Computed values

With r²SCAN, we obtain for the (103) face of hafnium zirconium nitride Hf2Zr3N4 (space group C2/m, no. 12) a work function of 2.68 eV.

Calculations on the niobium tungsten selenide Nb3WSe8 (space group P6_3/mmc, no. 194) with r2SCAN+rVV10 yield a density of 7.02 g/cm³, an energy above competing phases of 15 meV/atom, a cohesive energy of 5.09 eV/atom and a states at Fermi level of 0.46 per eV per atom.

With RPBE, we obtain for the (10-12) face of rhodium monoboride (space group P6_3/mmc, no. 194) an adsorption energy of O by RPBE of -0.60 eV, an adsorption energy of CO by RPBE of -1.21 eV and an adsorption energy of O less that of CO by RPBE of 0.61 eV.

Calculations on intermetallic YbNiBi (space group F-43m, no. 216) with r2SCAN+rVV10 yield a largest atomic moment of 0.37 μB, a magnetisation of 0.00 T, a size of the spin polarisation at Fermi level of 0.00 % and a lead of parallel spins over the best other order of -6 meV per magnetic atom.